Calculated properties

With r²SCAN+rVV10, we obtain for an M-phase (P21/c) ZrO$_2$ (111) film with 8 layers of metal ions and vacuum on both sides (nothing adsorbed on either face) (remark: the same calculation in HSE06 missed its lab check; the k-mesh can miss a band edge) an average bulk-referenced IP of the two surfaces of 7.24 eV.
With HSE06 on r²SCAN+rVV10 geometries, we obtain for a free-standing (110) film of 8 cation layers cut from monoclinic (P21/c) Hf0.5Zr0.5O2 (Hf and Zr in alternate planes, with 3 × (O replaced by NH) on each face per 38 Å² cell) (remark: not checked against measurements; sensitive to the arrangement of H; the k-mesh can miss a band edge) a VBM depth below the mean vacuum level of the two faces of 5.62 eV, an electron affinity referenced to the mean vacuum level of the two surfaces of 1.16 eV and a calculated VBM–CBM gap (counting any surface states) of 4.46 eV.
With HSE06 on r²SCAN+rVV10 geometries, we obtain for a freestanding HfO$_2$ membrane with (001) faces and 2 cation layers, derived from the tetragonal P42/nmc polymorph (indexing cell: 3.6 × 3.6 × 5.2 Å, surface substitution: O → 2 F, count on each face: 2 per 25 Å² cell) (remark: not checked against measurements; the film left that phase as it relaxed, and what it became depends on the search; the k-mesh can miss a band edge) a VBM depth below the mean vacuum level of the two faces of 8.89 eV, an electron affinity referenced to the mean vacuum level of the two surfaces of 2.31 eV and a calculated VBM–CBM gap (counting any surface states) of 6.58 eV.